Simulation summary

compound & method & remark & formation energy w.r.t. Ti(s) + CH4(g) + H2(g) [eV] \\
\hline
Ti(CH3)2Cp adsorbed on Al-terminated Al3Ti(110) & RPBE//rev-vdW-DF2 & the same calculation in rev-vdW-DF2 missed its lab check & 7.18 \\